Simulation summary

PdPtBrCl3, 2D sheet by SevenNet-0 (machine-learned potential) (remark: doubtful: it relaxed to a cell whose proportions differ from the given one's by over 8%) → alloy formation energy referenced to the corresponding PdPtCl4 and PdPtBr4 sheets -3.432 meV/atom